Calculated properties

Q: What does r2SCAN-D4//ωB97X-D3(BJ) give for the silyl-transfer reaction Hf(CH3O)4 + Si2H6 → Hf(CH3O)3(SiH3) + SiH3OCH3 in the gas phase (remark: not checked against measurements; the saddle lies below the separated products)?
A: The activation enthalpy at 298 K relative to the separated reactants on the singlet surface is 71.5 kJ/mol.

Task: estimate the HSE06 ΔSCF on r2SCAN geometries result for a Zn atom (neighbours O at 1.90, 1.91 and 1.97 Å; H at 1.78 Å; nearest metal Zn at 2.78 Å; 1.78 Å from the defect) at an O vacancy holding one H (charge +1; as H on metal; the missing O was bonded to 1 In and 3 Zn; nearest metals Zn at 1.9 Å, In at 1.9 Å, Zn at 2.0 Å, Zn at 3.1 Å and Zn at 3.2 Å) in a-InGaZnO4 at a low density of 4.75 g/cm³ (remark: not checked against measurements; a learned potential made the glass; without the cell's charged background, about 0.2 eV higher per unit of positive charge).
Answer: Zn 2p BE shift vs. mean Zn BE of the defect-free film -0.03 eV

Task: estimate the PBEsol ΔSCF on r2SCAN+rVV10 geometries result for a surface Al atom (bonded to 5 O, and to N of the adsorbate; 1.8 Å below the adsorbate-free surface's top heavy atom) beside intact adsorbed Mo(NMe2)4 on OH-terminated amorphous Al2O3 (7.2 OH nm⁻²) (coverage 0.90 per nm²) (remark: its lab check passed, but had no case like this; one small patch, and a learned potential made the glass; the surface is metastable, as it has a lower form; its calibration, in a metal, may not carry over; at best metastable, as a reacted form is lower).
Answer: Al 2p3/2 core ionization energy (relative to the vacuum level of the surface with no adsorbate, calibrated using one experimental peak) 79.14 eV

Q: What does HSE06 give for an Ir-on-Si substitution (Ir(Si)) in β-silicon nitride (in its lowest form at each charge) (remark: the spin is unsure; the supercell may bias an open shell's anisotropy; not checked against measurements)?
A: The ε(0/-1) − E_VBM at ΔV/V = -1.5% (hydrostatic) is 2.815 eV, the ε(0/-1) − E_VBM at ΔV/V = +1.5% (hydrostatic) is 2.702 eV, the defect level E(0/-1) − E_v, (001) biaxial strain of -2% is 2.755 eV, the defect level E(0/-1) − E_v, (001) biaxial strain of +2% is 2.696 eV, the defect level E(0/-1) − E_v in the most stable orientation, uniaxially stressed along [100] to -1% strain is 2.753 eV and the defect level E(0/-1) − E_v in the most stable orientation, uniaxially stressed along [100] to +1% strain is 2.744 eV.

Task: estimate the scalar-relativistic r2SCAN result for an isolated system of one neutral xenon atom and one neutral rhenium atom (lowest electronic state found, head-on collision, by centre-of-mass energy) (remark: not checked against measurements).
Answer: r_min at 300 eV 1.019 angstrom, r_min at 1000 eV 0.760 angstrom and r_min at 3000 eV 0.559 angstrom

Task: estimate the PBEsol result for NaAuGe [Imm2] (r2SCAN structure, axes a < b < c).
Answer: Sharvin conductance per unit area through the (001) plane 0.385 ×10¹⁵ S/m², Sharvin conductance per unit area through the (100) plane 0.504 ×10¹⁵ S/m², Sharvin conductance per unit area through the (010) plane 0.291 ×10¹⁵ S/m², Sharvin conductance per unit area through the (110) plane 0.448 ×10¹⁵ S/m², Sharvin conductance per unit area through the (101) plane 0.481 ×10¹⁵ S/m² and Sharvin conductance per unit area through the (011) plane 0.339 ×10¹⁵ S/m²

Task: estimate the optB88-vdW//rev-vdW-DF2 result for one molybdenum atom adsorbed on the (110) surface of molybdenum already carrying 10.7 oxygen atoms per square nanometer (1.12 nm² cell) (remark: the same calculation in rev-vdW-DF2 missed its lab check on clean surfaces; the layer has a lower arrangement that the search missed).
Answer: formation energy relative to the Mo bulk phase 1.69 eV and adsorption energy difference from the bare surface (positive if weaker) 0.67 eV

Task: estimate the ωB97X-D3(BJ) result for gaseous Ti(C5Me5)(OMe)3 (name: trimethoxo(pentamethylcyclopentadienyl)titanium).
Answer: Hirshfeld charge on Ti 0.49 e, Hirshfeld charge on the pentamethylcyclopentadienyl ligand 0.07 e, minimum Hirshfeld fragment charge q(OMe) of one methoxo ligand -0.20 e and maximum Hirshfeld charge among the OMe ligands -0.17 e

Task: estimate the r²SCAN result for a Zn atom (bonded to 5 O; 2.24 Å from the defect) at an O vacancy (charge +2; the missing O was bonded to 2 In and 1 Zn; nearest metals Zn at 2.2 Å, In at 2.3 Å, In at 2.7 Å, Zn at 3.2 Å and In at 3.3 Å) in amorphous In-Ga-Zn oxide (In:Ga:Zn = 5:1:3) (remark: not checked against measurements; a learned potential made the glass; without the cell's charged background, about 0.2 eV higher per unit of positive charge; with the core hole its sign may differ).
Answer: ΔE_B(Zn 1s, initial state) with respect to the pristine-film Zn average 0.36 eV and Zn 1s binding energy shift without final-state effects, relative to the same atom in the absence of the defect 0.55 eV

Q: What does ωB97M-V//r2SCAN+rVV10 give for AlMe2Cl adsorbed on GaN(10-10), with one OH on each top Ga and one H on each top N (coverage 1.01 per nm², intact) (remark: not checked against measurements)?
A: The adsorption energy referenced to half a gas-phase [AlMe2Cl]2 molecule is -1.24 eV.

Q: What does RPBE//rev-vdW-DF2 give for adsorbed PH2 on Rh(111) (remark: the same calculation in rev-vdW-DF2 missed its lab check; some starts fell apart, so it may be short-lived)?
A: The formation energy relative to PH3(g) and H2(g) is -1.43 eV.

Q: What does LDA give for GaN with dual cation substitution by Ca (4.17%) and Ti (4.17%) in the layered-hexagonal (h-BN-type) phase, layers held planar (stress-free, one quasi-random Ga44Ca2Ti2N48 cell) (remark: not checked against measurements)?
A: The energy above the wurtzite phase is 411.7 meV per formula unit.